DFT results

r2SCAN+rVV10 gives a Se-for-S substitution (SeS) (site 1 of 4) in triclinic Ta2Cu3Tl3S8 (space group P1, #1) (1 in 16) an energy of substitution of 0.37 eV.

optB88-vdW predicts that a Ba-for-Rb substitution (BaRb) in tetragonal CuRbC2 (space group P42/mmc, #131) (1 in 8) (remark: doubtful: it includes the strain energy of another functional's geometry) has an energy of substitution of -0.62 eV.

PBEsol gives Y substituting for Ti in B11 TiAg (space group P4/nmm) (1 in 16) an energy of substitution of 0.85 eV.

r2SCAN predicts that a Ge-for-Bi substitution (GeBi) in hexagonal Bi2RhZr6 (space group P-62m, #189) (1 in 6) has an energy of substitution of -0.68 eV.

r2SCAN gives O substituting for N in Ca3GaN (space group Pm-3m) (1 in 7) an energy of substitution of -4.21 eV.

PBEsol gives a P-for-S substitution (PS) (4-fold site) in triclinic Sc3S4 (space group P-1, #2) (1 in 16) an energy of substitution of 1.80 eV.

r2SCAN predicts that an As-for-Sn substitution (AsSn) in cubic SnCu4Sb (space group F-43m, #216) (1 in 4) has an energy of substitution of 0.28 eV.

HSE06 gives a Hg-for-Cu substitution (HgCu) in orthorhombic CuLaCaTe3 (space group Cmcm, #63) (1 in 6) (remark: doubtful: it includes the strain energy of another functional's geometry) an energy of substitution of 1.44 eV.